compound & symmetry & method & theoretical energy band gap [eV] & experiment \\
\hline
hexagonal Bi$_{5}$La$_{3}$Mn & P6$_{3}$/mcm, No. 193 & r²SCAN+rVV10 & 0.0 & - \\
tetragonal BGaLi$_{2}$O$_{4}$ & I$\bar{4}$, No. 82 & HSE06 & 6.6 & - \\
trigonal F$_{6}$In$_{2}$Si & P$\bar{3}$m1, No. 164 & G0W0 with spin-orbit coupling & 6.5 & - \\
Cs2NbOCl5 & I4mm & G0W0 with spin-orbit coupling & 4.8 & - \\
monoclinic LuNbO$_{6}$Ti & Cm, No. 8 & r²SCAN & 3.8 & - \\
K3BP2 & C2/c & r²SCAN & 2.0 & - \\
cubic CaNaP & F$\bar{4}$3m, No. 216 & r²SCAN+rVV10 & 2.2 & - \\
bixbyite indium sesquioxide & Ia$\bar{3}$, No. 206 & r²SCAN & 1.7 & band gap = 2.7 eV \\